In₄AlP₃Sb₂ (R3m); PET-MAD-S 1.6+D3(BJ) (machine-learned potential); formation energy from the elements -0.3 eV atom⁻¹
Hf₂SSeTe₂ (P3m1); PBE+D3(BJ); a-axis lattice constant 3.769 Å; c 12.61 Å
ordered Sb₂Se₀.₅Te₂.₅ (P1̄), neutral Sbᵢ, 30-atom cell, from the pure elements; DFT (LDA) (remark: doubtful: it includes the strain energy of another functional's geometry); E_form 1.8 eV
(112̄0) ordered W₀.₅Mo₀.₅N surface (P3m1), 4.4 Å film; r2SCAN+rVV10; computed band gap 0.0 eV